First-principles data

Formula, Symmetry, System, Method, Remark, Result
wurtzite AlN, P6_3mc, "titanium–hydrogen defect pair (Ti_{Al}–H_{i}), total magnetization (μB): 1 for q = +1, 0 for q = 0, metastable minimum for q = 0", HSE06 + one-dimensional multiphonon theory, "one charge is never the lowest (negative U); a lower electronic state was found; such values missed their lab check badly, and real capture can be far faster", "direct nonradiative multiphonon electron capture cross section at T = 300 K, initial charge state +1 5.9e-14 cm²; direct nonradiative multiphonon electron capture cross section at T = 150 K, initial charge state +1 1.2e-13 cm²; direct nonradiative multiphonon electron capture cross section at T = 450 K, initial charge state +1 3.7e-14 cm²; electron trapping coefficient at 300 K via direct multiphonon emission, trap charge state +1 prior to capture 1.3e-06 cm³/s; Ea of the electron capture cross section around 300 K, defect initially in charge state +1 -0.03 eV"
HfZrO4, Pc, "Mg on Hf's site next to interstitial H, net spin 1 μB at charge -2 and 0 μB at charge -3", r2SCAN + one-dimensional multiphonon theory with HSE06 coupling, "one charge is never the lowest (negative U); the pair isn't bound at some charges; one vibration describes it poorly; such values missed their lab check badly, and real capture can be far faster", "direct nonradiative multiphonon electron capture cross section at T = 300 K, initial charge state -2 2.1e-23 cm²"
monoclinic HfO2, P21/c, "S on O's site next to interstitial H, on the O site with 3 Hf neighbours at a mean 2.08 Å, net spin 1 μB at charge +2 and 0 μB at charge +1", r2SCAN + one-dimensional multiphonon theory with HSE06 coupling, "it has rearranged away from the named sites; one charge is never the lowest (negative U); the host also self-traps holes; such values missed their lab check badly, and real capture can be far faster", "direct non-radiative multiphonon capture cross-section for holes at 300 K, defect initially in charge state +1 5.1e-18 cm²"
α-Al2O3, -, "aluminum self-interstitial, μ_tot(q = +3) = 0 μB, μ_tot(q = +2) = 1 μB", r2SCAN + one-dimensional multiphonon theory with HSE06 coupling, "one charge is never the lowest (negative U); from an extrapolated curve; other routes probably dominate; such values missed their lab check badly, and real capture can be far faster", "direct nonradiative multiphonon electron capture cross section at T = 300 K, initial charge state +3 5.1e-16 cm²"
A-type La2O3, -, "lanthanum-site cobalt, μ_tot(q = 0) = 4 μB, μ_tot(q = -1) = 3 μB", r2SCAN + one-dimensional multiphonon theory with HSE06 coupling, "the host also self-traps holes; from an extrapolated curve; other routes probably dominate; such values missed their lab check badly, and real capture can be far faster", "direct non-radiative multiphonon capture cross-section for holes at 300 K, defect initially in charge state -1 7.2e-17 cm²"
beta-Ga2O3, C2/m, "gallium-site vanadium, Ga site, CN = 6 (O), d_avg = 2.00 Å, M = 0 μB (q = +2), 1 μB (q = +1), metastable at q = +2", HISS + one-dimensional multiphonon theory with HSE06 coupling, "the host also self-traps holes; other routes probably dominate; the repulsion is overstated; such values missed their lab check badly, and real capture can be far faster", "direct non-radiative multiphonon capture cross-section for holes at 300 K, defect initially in charge state +1 1.1e-21 cm²"
4H-SiC, P6_3mc, "phosphorus–vacancy defect pair (P_{Si}–V_{Si}), h and k Si sites, moment 3 μB for q = 0 and 2 μB for q = -1, metastable structure for q = 0", HISS + one-dimensional multiphonon theory with HSE06 coupling, "from an extrapolated curve; other routes probably dominate; such values missed their lab check badly, and real capture can be far faster", "direct non-radiative multiphonon capture cross-section for holes at 300 K, defect initially in charge state -1 2.6e-23 cm²"
bixbyite In2O3, -, "fluorine interstitial, μ_tot(q = +1) = 2 μB, μ_tot(q = 0) = 1 μB", HISS + one-dimensional multiphonon theory with HSE06 coupling, "the same atoms are lower as another defect; the host also self-traps holes; from an extrapolated curve; such values missed their lab check badly, and real capture can be far faster", "direct non-radiative multiphonon capture cross-section for holes at 300 K, defect initially in charge state 0 1e-15 cm²"
zinc-blende CdTe, -, "cadmium-site ruthenium, total magnetization (μB): 1 for q = +1, 2 for q = 0, metastable minimum for q = 0", r2SCAN + one-dimensional multiphonon theory with HSE06 coupling, "the carrier changes its orbital on the way; from an extrapolated curve; other routes probably dominate; such values missed their lab check badly, and real capture can be far faster", "direct nonradiative multiphonon electron capture cross section at T = 300 K, initial charge state +1 1.1e-18 cm²"
monoclinic ZrO2, P2_1/c, "oxygen-site nitrogen, O site, CN = 3 (Zr), d_avg = 2.09 Å, M = 1 μB (q = +2), 0 μB (q = +1), metastable at q = +1", HSE06 + one-dimensional multiphonon theory, "it has rearranged away from the named sites; one charge is never the lowest (negative U); the host also self-traps holes; from an extrapolated curve; such values missed their lab check badly, and real capture can be far faster", "direct non-radiative multiphonon capture cross-section for holes at 300 K, defect initially in charge state +1 4.3e-20 cm²; direct non-radiative multiphonon capture cross-section for holes at 150 K, defect initially in charge state +1 6.2e-21 cm²; direct non-radiative multiphonon capture cross-section for holes at 450 K, defect initially in charge state +1 1e-19 cm²; direct multiphonon rate coefficient for hole capture at T = 300 K into the defect with initial charge q = +1 2.8e-13 cm³/s; local Arrhenius activation energy of the cross-section for capturing a hole at charge +1, near 300 K 0.06 eV"
hexagonal GaN, -, "lithium–magnesium defect pair (Li_{Ga}–Mg_{Ga}), μ_tot(q = -2) = 1 μB, μ_tot(q = -3) = 0 μB", DD-r2SCAN + one-dimensional multiphonon theory with HSE06 coupling, "the pair isn't bound at some charges; from an extrapolated curve; other routes probably dominate; such values missed their lab check badly, and real capture can be far faster", "direct non-radiative multiphonon capture cross-section for holes at 300 K, defect initially in charge state -3 2.7e-21 cm²"
diamond cubic Si, Fd-3m, "germanium–zinc defect pair (Ge_{Si}–Zn_{Si}), μ_tot(q = -1) = 1 μB, μ_tot(q = -2) = 0 μB", HSE06 + one-dimensional multiphonon theory, "the carrier changes its orbital on the way; such values missed their lab check badly, and real capture can be far faster", "direct nonradiative multiphonon electron capture cross section at T = 300 K, initial charge state -1 1.7e-18 cm²; direct nonradiative multiphonon electron capture cross section at T = 150 K, initial charge state -1 1.5e-19 cm²; direct nonradiative multiphonon electron capture cross section at T = 450 K, initial charge state -1 5.1e-18 cm²; electron trapping coefficient at 300 K via direct multiphonon emission, trap charge state -1 prior to capture 3.5e-11 cm³/s; Ea of the electron capture cross section around 300 K, defect initially in charge state -1 0.08 eV"
beta-Si3N4, -, "carbon–hafnium defect pair (C_{Si}–Hf_{Si}), μ_tot(q = -2) = 0 μB, μ_tot(q = -3) = 1 μB", r2SCAN + one-dimensional multiphonon theory with HSE06 coupling, "it has rearranged away from the named sites; the repulsion is overstated; such values missed their lab check badly, and real capture can be far faster", "direct nonradiative multiphonon electron capture cross section at T = 300 K, initial charge state -2 5.5e-20 cm²"
InGaZnO4, P2/m, "indium vacancy, ordered cation arrangement, at the In site with 6 O nearest neighbours, mean distance 2.19 Å, net magnetization 1 μB in charge state 0 and 2 μB in charge state -1, metastable structure in charge state 0", HSE06 + one-dimensional multiphonon theory, "may be a broken-symmetry spin state; one charge is never the lowest (negative U); the carrier's state changes on the way, so the curve is extrapolated; the carrier changes its orbital on the way; from an extrapolated curve; such values missed their lab check badly, and real capture can be far faster", "direct nonradiative multiphonon electron capture cross section at T = 300 K, initial charge state 0 1.1e-18 cm²; direct nonradiative multiphonon electron capture cross section at T = 150 K, initial charge state 0 1.1e-19 cm²; direct nonradiative multiphonon electron capture cross section at T = 450 K, initial charge state 0 5.2e-18 cm²; electron trapping coefficient at 300 K via direct multiphonon emission, trap charge state 0 prior to capture 2.5e-11 cm³/s; Ea of the electron capture cross section around 300 K, defect initially in charge state 0 0.10 eV"
anatase TiO2, -, "titanium-site bismuth, μ_tot(q = 0) = 1 μB, μ_tot(q = -1) = 0 μB", DD-r2SCAN + one-dimensional multiphonon theory with HSE06 coupling, "one charge is never the lowest (negative U); other routes probably dominate; depends on where the coupling is taken; such values missed their lab check badly, and real capture can be far faster", "direct nonradiative multiphonon electron capture cross section at T = 300 K, initial charge state 0 2e-19 cm²"
wurtzite ZnO, P6_3mc, "sulfur–vacancy defect pair (S_{O}–V_{O}), total magnetization (μB): 0 for q = +2, 1 for q = +1, metastable minimum for q = +1", DD-r2SCAN + one-dimensional multiphonon theory with HSE06 coupling, "one charge is never the lowest (negative U); such values missed their lab check badly, and real capture can be far faster", "direct non-radiative multiphonon capture cross-section for holes at 300 K, defect initially in charge state +1 6.3e-23 cm²"
antiferrodistortive SrTiO3, -, "titanium-site copper, μ_tot(q = -1) = 2 μB, μ_tot(q = -2) = 1 μB", r2SCAN + one-dimensional multiphonon theory with HSE06 coupling, "depends on the cell's size; may include a distortion of the host itself; other routes probably dominate; such values missed their lab check badly, and real capture can be far faster", "direct non-radiative multiphonon capture cross-section for holes at 300 K, defect initially in charge state -2 4e-15 cm²"
sphalerite (ZnS), -, "zinc-site vanadium, μ_tot(q = +1) = 2 μB, μ_tot(q = 0) = 3 μB", r2SCAN + one-dimensional multiphonon theory with HSE06 coupling, "from an extrapolated curve; other routes probably dominate; such values missed their lab check badly, and real capture can be far faster", "direct nonradiative multiphonon electron capture cross section at T = 300 K, initial charge state +1 7e-19 cm²"
zinc-blende AlAs, F-43m, "vacancy of Al, net spin 3 μB at charge 0 and 2 μB at charge -1", DD-r2SCAN + one-dimensional multiphonon theory with HSE06 coupling, "the spin is unsure; from an extrapolated curve; other routes probably dominate; such values missed their lab check badly, and real capture can be far faster", "direct non-radiative multiphonon capture cross-section for holes at 300 K, defect initially in charge state -1 1.4e-18 cm²"
zircon-type ZrSiO4, -, "hydrogen interstitial, total magnetization (μB): 1 for q = 0, 0 for q = -1, metastable minimum for q = 0", r2SCAN + one-dimensional multiphonon theory with HSE06 coupling, "one charge is never the lowest (negative U); one vibration describes it poorly; other routes probably dominate; such values missed their lab check badly, and real capture can be far faster", "direct non-radiative multiphonon capture cross-section for holes at 300 K, defect initially in charge state -1 5.8e-15 cm²"
alpha-quartz SiO2, P3_221, "carbon–vacancy defect pair (C_{O}–V_{O}), μ_tot(q = -1) = 1 μB, μ_tot(q = -2) = 0 μB", HISS + one-dimensional multiphonon theory with HSE06 coupling, "the repulsion is overstated; such values missed their lab check badly, and real capture can be far faster", "direct nonradiative multiphonon electron capture cross section at T = 300 K, initial charge state -1 2e-18 cm²"